{"formula": "Zr5Te4", "sg": "I4/m, no. 87", "case": "B at the Te position, on 1 of 12 sublattice sites", "xc": "r²SCAN", "ΔE_sub [eV]": 2.8}